HfIr$_3$(110) in Pm$\bar{3}$m, HfIr-terminated, with 2 Ir beneath; r2SCAN meta-GGA; work function φ: 4.02 eV
CmPt$_2$(100) in Fd$\bar{3}$m, Cm-terminated, with 2 Pt beneath; r2SCAN meta-GGA; work function φ: 3.20 eV
MoCoP in Pnma, (100) surface, ending in Mo over Co; r2SCAN meta-GGA; work function φ: 3.75 eV
Ca$_2$Ir$_3$Al$_9$(100) in Cmcm, CaIrAl$_2$-terminated, with Al beneath; r2SCAN meta-GGA; work function φ: 3.82 eV
Cu$_3$Sn(110) in Cmcm, Cu-terminated, with Cu, Cu, Cu, Sn, Cu and Sn beneath; r2SCAN meta-GGA; work function φ: 4.53 eV
La4SnBi2 in I-42d, (110) surface, ending in half a plane of Sn over La; r2SCAN+rVV10; work function φ: 3.37 eV
Cu$_7$Al(110) in Fm$\bar{3}$m, terminated by a half layer of Cu, with Cu$_3$Al beneath; r2SCAN meta-GGA; work function φ: 4.46 eV
GdNiZn(10$\bar{1}$0) in P$\bar{6}$2m, terminated by a half layer of Zn, with Ni beneath; r2SCAN meta-GGA; work function φ: 3.69 eV
Nb$_4$SnC$_2$P(0001) in P$\bar{6}$m2, Sn-terminated, with Nb beneath; r2SCAN meta-GGA; work function φ: 5.08 eV
CaPdIn(101) in Pnma, CaPd-terminated, with Ca beneath; r2SCAN meta-GGA; work function φ: 3.14 eV
YbAgSi in P-62m, (10-10) surface, ending in half a plane of Ag over Si; r2SCAN meta-GGA; work function φ: 4.09 eV
Cr$_3$B$_2$(100) in P4/mbm, terminated by a half layer of Cr, with B beneath; r2SCAN meta-GGA; work function φ: 4.48 eV
Th$_2$FeB$_{10}$(201) in Pbam, terminated by 2 B, with B beneath; r2SCAN meta-GGA; work function φ: 3.80 eV
ZrRh$_3$B(111) in Pm$\bar{3}$m, terminated by a half layer of B, with ZrRh$_3$ beneath; r2SCAN meta-GGA; work function φ: 4.96 eV
Pd2NdSi2(101) slab in I4/mmm, tetragonal, top layer Nd, then Pd; r2SCAN meta-GGA; work function φ: 2.22 eV
La$_5$Rh$_4$(001) in Pnma, terminated by 2 La, with 2 La and Rh beneath; r2SCAN meta-GGA; work function φ: 2.37 eV
Pd$_3$Zn$_5$(110) in Cmmm, Pd-terminated, with Zn beneath; r2SCAN meta-GGA; work function φ: 4.39 eV
LaNi$_2$Al$_3$(110) in Cmcm, Al-terminated, with Al beneath; r2SCAN meta-GGA; work function φ: 3.79 eV
ZnCoPdO$_4$(101) in Imma, Co-terminated, with Zn beneath; r2SCAN meta-GGA; work function φ: 2.89 eV
ErRhSn in P-62m, (11-20) surface, ending in 2 Sn over 3 Rh; r2SCAN meta-GGA; work function φ: 4.18 eV
Ti$_2$Ag(101) in I4/mmm, Ag-terminated, with Ti beneath; r2SCAN meta-GGA; work function φ: 4.08 eV
Y$_5$Al(100) in P4/mmm, terminated by a half layer of Y, with Y$_2$Al beneath; r2SCAN meta-GGA; work function φ: 3.12 eV
SmRu$_2$B$_2$(111) in Fddd, Sm-terminated, with B beneath; r2SCAN meta-GGA; work function φ: 3.23 eV
La5Zn2Sn in I4/mcm, (101) surface, ending in half a plane of La over La and Zn; r2SCAN meta-GGA; work function φ: 2.54 eV
Ta$_4$AlGeC$_2$(10$\bar{1}$0) in P$\bar{6}$m2, terminated by Ge (out of Ta$_2$Ge), with 2 Ta (out of Ta$_2$Al) and 2 C beneath; r2SCAN meta-GGA; work function φ: 3.83 eV
HfCo$_3$B$_2$(10$\bar{1}$1) in P6/mmm, terminated by a half layer of Co, with B beneath; r2SCAN meta-GGA; work function φ: 4.67 eV
C15 ZrZn$_2$(110), ZrZn-terminated, with Zn beneath; r2SCAN meta-GGA; work function φ: 3.82 eV
kesterite Cu$_2$BeSnSe$_4$(102), terminated by a half layer of Se, with 2 Se beneath; r2SCAN meta-GGA; work function φ: 5.36 eV
UCu$_4$Al$_8$(110) in I4/mmm, terminated by 2 Al, with 2 Al and UCu$_2$ beneath; r2SCAN meta-GGA; work function φ: 4.33 eV
Sc$_4$S(0001) in R$\bar{3}$m, Sc-terminated, with Sc and S beneath; r2SCAN meta-GGA; work function φ: 3.59 eV
Ba$_2$CaSi$_2$O$_6$(0001) in R$\bar{3}$m, Si-terminated, with Ba beneath; r2SCAN meta-GGA; work function φ: 3.61 eV
ScCu4In in F-43m, (100) surface, ending in 2 Cu over In; r2SCAN meta-GGA; work function φ: 4.19 eV